Calculated properties

Q: What does DFT-r2SCAN give for margarosanite (Ca2PbSi3O9)?
A: The incompressibility is 71 GPa.

Q: What does r²SCAN+rVV10 give for cubic Y3Ni3Sb4 (space group I-43d, no. 220)?
A: The incompressibility is 91 GPa.

Q: What does r²SCAN+U give for monoclinic TiGe2O6 (space group C2/c, no. 15)?
A: The incompressibility is 96 GPa.

Q: What does r²SCAN+rVV10 give for monoclinic InSbTe3 (space group P21/m, no. 11)?
A: The incompressibility is 30 GPa.

Task: estimate the r²SCAN+rVV10 result for monoclinic InAl2As3 (space group Cc, no. 9).
Answer: incompressibility 71 GPa

Task: estimate the DFT-r2SCAN result for HfMn2 (space group P63/mmc).
Answer: incompressibility 93 GPa

Task: estimate the DFT-r2SCAN result for orthorhombic Mn5Fe (space group Cmmm, no. 65).
Answer: incompressibility 81 GPa

Task: estimate the DFT-PBEsol result for Ti5CuGa3 (space group P63/mcm).
Answer: incompressibility 131 GPa

Task: estimate the DFT-r2SCAN result for monoclinic AgInAl4Te8 (space group C2, no. 5).
Answer: incompressibility 31 GPa

Task: estimate the r²SCAN+rVV10 result for orthorhombic La2PbSi2 (space group Cmmm, no. 65).
Answer: incompressibility 67 GPa

Task: estimate the r²SCAN+U result for monoclinic LiNi4O8 (space group C2/m, no. 12).
Answer: incompressibility 74 GPa

Q: What does DFT-r2SCAN give for orthorhombic Au4Pb3 (space group Cmcm, no. 63)?
A: The incompressibility is 75 GPa.

Task: estimate the r²SCAN+rVV10 result for CrB-type YSi (space group Cmcm, no. 63).
Answer: incompressibility 95 GPa

Task: estimate the DFT-r2SCAN result for Ta3Ru4Cu (space group Pmmm).
Answer: incompressibility 260 GPa

Task: estimate the DFT-r2SCAN result for orthorhombic Nb2Pd3Se8 (space group Pbam, no. 55).
Answer: incompressibility 25 GPa

Task: estimate the DFT-r2SCAN result for orthorhombic K6Si10O23 (space group Amm2, no. 38).
Answer: incompressibility 38 GPa

As measured, BaO2 (I4/mmm) has a bulk modulus of 105 GPa.
Q: What does r²SCAN+rVV10 give for tetragonal BaO2 (space group I4/mmm)?
A: The incompressibility is 82 GPa.

Task: estimate the DFT-PBEsol result for tetragonal Ni5Rh4 (space group I4/mmm, no. 139).
Answer: incompressibility 247 GPa

Q: What does r²SCAN+rVV10 give for triclinic AgI4 (space group P1, no. 1)?
A: The incompressibility is 13 GPa.

Task: estimate the r²SCAN+U result for orthorhombic Sr2MnTiO5 (space group Ima2, no. 46).
Answer: incompressibility 120 GPa

Q: What does DFT-r2SCAN give for hexagonal PtAs (space group P63/mmc, no. 194)?
A: The incompressibility is 157 GPa.

Q: What does DFT-r2SCAN give for SrAl3Si (space group I4mm)?
A: The incompressibility is 61 GPa.

Task: estimate the DFT-r2SCAN result for trigonal Cr2C (space group P-31m, no. 162).
Answer: incompressibility 158 GPa

Q: What does DFT-r2SCAN give for monoclinic RbSH (space group P21/m, no. 11)?
A: The incompressibility is 14 GPa.

Task: estimate the DFT-r2SCAN result for rhombohedral Sr4SnO6 (space group R-3c, no. 167).
Answer: incompressibility 98 GPa

Task: estimate the DFT-r2SCAN result for orthorhombic BaLu2O4 (space group Pnma, no. 62).
Answer: incompressibility 135 GPa

Task: estimate the DFT-r2SCAN result for NaTl-type LiGa.
Answer: incompressibility 51 GPa

Q: What does DFT-r2SCAN give for orthorhombic Lu2Mo3O12 (space group Pbcn, no. 60)?
A: The incompressibility is 31 GPa.

Task: estimate the r²SCAN+rVV10 result for orthorhombic MgGe2Sb2 (space group Cmcm, no. 63).
Answer: incompressibility 41 GPa

Q: What does r²SCAN+U give for YCrGeO5 (space group Pbam)?
A: The incompressibility is 186 GPa.

Task: estimate the DFT-r2SCAN result for trigonal CoNiCuGe2 (space group P3m1, no. 156).
Answer: incompressibility 160 GPa

Task: estimate the r²SCAN+rVV10 result for monoclinic Bi5CuS8 (space group C2, no. 5).
Answer: incompressibility 52 GPa